Simulation summary

When substitutional Zn on the Cu site in CuH$_{6}$N$_{2}$Br (space group C2/c) (sublattice concentration 1/4) is calculated with r²SCAN+D3(BJ), the average nearest-neighbor distance at the 2-coordinate dopant site is 2.208 angstrom and the change in cell volume per atom is 0.120 %.
We ran HSE on As substituting for O (site 3 of 4) in Li2B4O7 (space group I41cd) (1 in 28) and found that its average nearest-neighbor distance at the 2-coordinate dopant site is 2.059 angstrom and its change in cell volume per atom is 6.188 %.
When substitutional Cl on the P site in SrGaP (space group Pnma) (sublattice concentration 1/8) is calculated with r²SCAN (remark: doubtful: the result may have an error that comes from the set-up or the analysis), the average nearest-neighbor distance at the 2-coordinate dopant site is 2.784 angstrom.
We ran r²SCAN on substitutional P on the O site in Ba$_{2}$ZrSnO$_{6}$ (space group Fm$\bar{3}$m) (sublattice concentration 1/24) and found that its average nearest-neighbor distance at the 2-coordinate dopant site is 2.362 angstrom and its change in cell volume per atom is 3.824 %.
We ran r²SCAN on substitutional Se on the O site in cubic BaFeO$_{3}$ (space group Pm$\bar{3}$m) (16.7% Se doping) and found that its average nearest-neighbor distance at the 2-coordinate dopant site is 2.506 angstrom and its change in cell volume per atom is 30.46 %.
When substitutional Hg on the Ag site (site 2 of 2) in Sc$_{3}$PdAg$_{3}$O$_{8}$ (space group C2/m) (sublattice concentration 1/6) is calculated with r²SCAN (remark: doubtful), the average nearest-neighbor distance at the 2-coordinate dopant site is 2.004 angstrom.
We ran r²SCAN+D3(BJ) on Sc substituting for Cu in CuC2N3 (space group Cmcm) (16.7% Sc) and found that its average nearest-neighbor distance at the 2-coordinate dopant site is 2.149 angstrom and its change in cell volume per atom is -10.07 %.
We ran r²SCAN on substitutional W on the Zr site in Sc$_{3}$Zr$_{3}$FeBi$_{2}$ (space group P$\bar{6}$2m) (16.7% W doping) (remark: doubtful: the cells may differ in a second way, such as a distortion that only some of them made, so their differences needn't come from the stated change) and found that its average nearest-neighbor distance at the 2-coordinate dopant site is 2.339 angstrom.
We ran HSE on substitutional S on the Sb site (8-fold site) in RbSb (space group P2$_{1}$/c) (sublattice concentration 1/16) (remark: doubtful: a label or description may not fit the structure that was computed) and found that its average nearest-neighbor distance at the 2-coordinate dopant site is 2.909 angstrom.
When As substituting for O in Sr2AlNbO6 (space group Fm-3m) (1 in 24) is calculated with r²SCAN, the average nearest-neighbor distance at the 2-coordinate dopant site is 2.361 angstrom and the change in cell volume per atom is 6.788 %.
When substitutional Cl on the O site (5-fold site) in 6H hexagonal perovskite Ba$_{3}$SrTa$_{2}$O$_{9}$ (sublattice concentration 1/18) is calculated with HSE, the average nearest-neighbor distance at the 2-coordinate dopant site is 3.065 angstrom and the change in cell volume per atom is 2.479 %.
When S substituting for O (site 2 of 2) in BaSn2O3 (space group C2/c) (1 in 18) is calculated with r²SCAN, the average nearest-neighbor distance at the 2-coordinate dopant site is 2.526 angstrom and the change in cell volume per atom is 5.684 %.
We ran r²SCAN on substitutional As on the O site in cubic BZO (sublattice concentration 1/24) and found that its average nearest-neighbor distance at the 2-coordinate dopant site is 2.485 angstrom and its change in cell volume per atom is 3.558 %.
When Si substituting for O (6-fold site) in T′-La2CuO4 (space group I4/mmm) (1 in 20) is calculated with r²SCAN (remark: doubtful: the cell's symmetry or starting geometry may have kept it from a lower structure), the average nearest-neighbor distance at the 2-coordinate dopant site is 1.748 angstrom and the change in cell volume per atom is 6.692 %.
When Cl substituting for Se (4-fold site) in RbAgSe3 (space group C2/c) (1 in 18) is calculated with r²SCAN, the average nearest-neighbor distance at the 2-coordinate dopant site is 2.582 angstrom and the change in cell volume per atom is 1.327 %.
We ran r²SCAN on substitutional As on the O site in rhombohedral barium bismuthate (space group R$\bar{3}$) (sublattice concentration 1/18) (remark: doubtful: the cells may differ in a second way, such as a distortion that only some of them made, so their differences needn't come from the stated change) and found that its average nearest-neighbor distance at the 2-coordinate dopant site is 1.750 angstrom and its change in cell volume per atom is 13.28 %.